Calculated properties

## tetragonal CoAg7 (I4/mmm, tetragonal)
MACE-MPA-0 (machine-learned potential) results
remark: not the ground state
bulk modulus: 89 GPa

## rhombohedral Ta2W4Mo (R-3m, rhombohedral), uniaxial [0001] strain of -0.8%
r2SCAN results
remark: without LO-TO splitting
highest zone-center phonon frequency: 240 cm⁻¹

## rhombohedral Ta2PtAl3 (R-3m, rhombohedral), constrained to the Ta2CoAl3 lattice
PBEsol results
resistivity at 300 K: 16 μΩ cm

## hexagonal NiO2 (P63mc, hexagonal), under biaxial strain of +1.5% in the (0001) plane
HSE06+D3 results
lowest optical phonon at the zone centre (negative if imaginary): 30.63 cm⁻¹

## orthorhombic BaCdF4 (Cmc21, orthorhombic), constrained to the BaMgF4 lattice
PBEsol results
static dielectric constant: 8

## rhombohedral Rb2K2CdSb2 (R-3m, rhombohedral)
PET-OMat-S (machine-learned potential) results
formation energy: -0.4 eV per atom

## tetragonal Ta2Ti2GeSi (P4mm, tetragonal)
PBEsol results
lowest optical phonon at the zone centre (negative if imaginary): 83.03 cm⁻¹

## tetragonal KCaAs (P4/nmm, tetragonal)
evGW0@r2SCAN results
calculated band gap: 2.6 eV